| Formula | Symmetry | System | Theory | Remark | ⁶⁹Ga isotropic hyperfine coupling [MHz] | Anisotropic part (A∥ − a_iso)/2 of the ⁶⁹Ga hyperfine interaction [MHz] |
|---|---|---|---|---|---|---|
| wurtzite gallium(III) nitride | P63mc, No. 186 | (Sn_Ga–Mn_Ga) defect complex, charge +1, spin 2, about C1 symmetry, nucleus: Ga with 4 N at 1.94 to 1.95 Å, 3.12 Å from the atom with the most spin, mean of 2 alike | r2SCAN on HSE06 geometries | the isotropic part lacks core polarization; in a test radical the isotropic part was over 25% off the all-electron value | 16.8 | 1.00 |